Simulation summary

When LiRhSe2 [P-3m1] is calculated with PBEsol+DMFT, the largest paramagnetic-state d-shell local moment at long times is 0.039 μ_B and the maximum short-time (τ = 0) d-shell moment is 1.167 μ_B.
When tin substituting for gallium (SnGa) in Fe$_5$Ga$_2$Al intermetallic [I4/mmm] (doped with 25% tin) is calculated with PBEsol+DMFT, the largest paramagnetic-state d-shell local moment at long times is 2.208 μ_B and the maximum short-time (τ = 0) d-shell moment is 2.526 μ_B.
When 1T-vanadium diselenide [P$\bar{3}$m1] is calculated with PBEsol+DMFT, the largest paramagnetic-state d-shell local moment at long times is 0.665 μ_B and the maximum short-time (τ = 0) d-shell moment is 1.950 μ_B.
We ran PBEsol+DMFT on MnFe$_3$Au$_8$Zn$_4$ intermetallic [Pm$\bar{3}$m] and found that its largest paramagnetic-state d-shell local moment at long times is 3.659 μ_B and its maximum short-time (τ = 0) d-shell moment is 3.759 μ_B.
When a (10$\bar{1}$0) slab of titanium niobium carbide TiNb$_2$C [P6$_3$/mmc] (slab thickness = 8.0 Å) is calculated with PBEsol+DMFT, the largest paramagnetic-state d-shell local moment at long times is 1.243 μ_B, the maximum short-time (τ = 0) d-shell moment is 1.984 μ_B and the quasiparticle mass enhancement factor m*/m$_b$ is 1.649.
We ran PBEsol+DMFT on a (11$\bar{2}$0)-oriented CrKSeTe surface [R3m] (slab thickness = 3.9 Å) and found that its largest paramagnetic-state d-shell local moment at long times is 3.322 μ_B and its maximum short-time (τ = 0) d-shell moment is 3.561 μ_B.
When a neutral nickel vacancy defect (VNi) (next to 2 Au and 6 Sn) in InAuNiSn intermetallic [P3m1] (36 atoms per supercell) is calculated with PBEsol+DMFT, the largest paramagnetic-state d-shell local moment at long times is 0.084 μ_B and the maximum short-time (τ = 0) d-shell moment is 0.975 μ_B.
We ran PBEsol+DMFT on the nickel platinum silicide Ni$_3$Pt$_5$Si$_4$ [I$\bar{4}$2m] and found that its largest paramagnetic-state d-shell local moment at long times is 0.077 μ_B, its maximum short-time (τ = 0) d-shell moment is 0.979 μ_B and its quasiparticle mass enhancement factor m*/m$_b$ is 1.161.
When the tin tungsten molybdenum sulfide Sn$_2$WMo$_2$S$_{10}$ [Cm] is calculated with PBEsol+DMFT, the largest paramagnetic-state d-shell local moment at long times is 0.087 μ_B and the maximum short-time (τ = 0) d-shell moment is 1.733 μ_B.
When the strontium rhodium boride SrRh$_2$B$_2$ [Fddd] is calculated with PBEsol+DMFT, the largest paramagnetic-state d-shell local moment at long times is 0.023 μ_B, the maximum short-time (τ = 0) d-shell moment is 1.209 μ_B and the quasiparticle mass enhancement factor m*/m$_b$ is 1.032.
We ran PBEsol+DMFT on CrNi$_5$ intermetallic [P4/mmm] and found that its largest paramagnetic-state d-shell local moment at long times is 0.461 μ_B, its maximum short-time (τ = 0) d-shell moment is 2.087 μ_B and its quasiparticle mass enhancement factor m*/m$_b$ is 1.928.
When a (100) slab of yttrium manganese vanadium silicide YMnVSi$_2$ [I$\bar{4}$m2] (slab thickness = 3.8 Å) is calculated with PBEsol+DMFT, the largest paramagnetic-state d-shell local moment at long times is 1.210 μ_B, the maximum short-time (τ = 0) d-shell moment is 2.327 μ_B and the quasiparticle mass enhancement factor m*/m$_b$ is 1.927.
We ran PBEsol+DMFT on a neutral platinum vacancy defect (Va$_\text{Pt}$) (site 2 of 4) in Sc$_2$VPt$_9$ intermetallic [P4/mmm] (24 atoms per supercell) and found that its largest paramagnetic-state d-shell local moment at long times is 0.628 μ_B and its maximum short-time (τ = 0) d-shell moment is 1.962 μ_B.
When the palladium platinum germanide PdPtGe [P4/nmm] is calculated with PBEsol+DMFT, the largest paramagnetic-state d-shell local moment at long times is 0.010 μ_B, the maximum short-time (τ = 0) d-shell moment is 0.712 μ_B and the quasiparticle mass enhancement factor m*/m$_b$ is 1.016.
When a 2D form of nickel tin selenide Ni$_5$SnSe$_2$ [I4/mmm] (1L) is calculated with PBEsol+DMFT, the largest paramagnetic-state d-shell local moment at long times is 0.108 μ_B, the maximum short-time (τ = 0) d-shell moment is 1.021 μ_B and the quasiparticle mass enhancement factor m*/m$_b$ is 1.431.
When a (100) slab of zirconium manganese phosphide ZrMn$_2$P$_2$ [I4/mmm] (slab thickness = 3.8 Å) is calculated with PBEsol+DMFT, the largest paramagnetic-state d-shell local moment at long times is 0.906 μ_B, the maximum short-time (τ = 0) d-shell moment is 2.131 μ_B and the quasiparticle mass enhancement factor m*/m$_b$ is 1.945.
When arsenic substituting for manganese (AsMn) in manganese mononitride [I4/mmm] (1-in-16 replacement) is calculated with PBEsol+DMFT, the largest paramagnetic-state d-shell local moment at long times is 3.603 μ_B and the maximum short-time (τ = 0) d-shell moment is 3.809 μ_B.
When a (110) slab of WMo$_2$Cr intermetallic [F$\bar{4}$3m] (slab thickness = 8.7 Å) is calculated with PBEsol+DMFT, the largest paramagnetic-state d-shell local moment at long times is 1.094 μ_B, the maximum short-time (τ = 0) d-shell moment is 2.411 μ_B and the quasiparticle mass enhancement factor m*/m$_b$ is 1.434.
When a (101) slab of calcium lanthanum copper oxide CaLa$_2$Cu$_2$O$_6$ [I4/mmm] (slab thickness = 3.7 Å) is calculated with PBEsol+DMFT, the largest paramagnetic-state d-shell local moment at long times is 0.818 μ_B and the maximum short-time (τ = 0) d-shell moment is 0.932 μ_B.
When germanium substituting for silicon (GeSi) in cobalt palladium silicide CoPdSi [P4/nmm] (1-in-8 replacement) is calculated with PBEsol+DMFT, the largest paramagnetic-state d-shell local moment at long times is 0.246 μ_B and the maximum short-time (τ = 0) d-shell moment is 1.362 μ_B.
We ran PBEsol+DMFT on iridium substituting for cobalt (IrCo) in TaRuCoAl intermetallic [F$\bar{4}$3m] (1-in-8 replacement) and found that its largest paramagnetic-state d-shell local moment at long times is 1.060 μ_B and its maximum short-time (τ = 0) d-shell moment is 1.607 μ_B.
When chlorine substituting for sulfur (Cl$_\text{S}$) (site 2 of 4) in niobium tungsten vanadium sulfide NbWV$_2$S$_8$ [Imm2] (1-in-16 replacement) is calculated with PBEsol+DMFT, the largest paramagnetic-state d-shell local moment at long times is 0.527 μ_B and the maximum short-time (τ = 0) d-shell moment is 1.861 μ_B.
We ran PBEsol+DMFT on the hafnium manganese arsenide Hf$_6$MnAs$_2$ [P$\bar{6}$2m] and found that its largest paramagnetic-state d-shell local moment at long times is 0.812 μ_B and its maximum short-time (τ = 0) d-shell moment is 2.114 μ_B.
When a Zn-on-Mn substitution in YMn2Pd9 intermetallic [P4/mmm] (on 1 of 4 sublattice sites) is calculated with PBEsol+DMFT (remark: not the ground state), the largest paramagnetic-state d-shell local moment at long times is 4.167 μ_B and the maximum short-time (τ = 0) d-shell moment is 4.243 μ_B.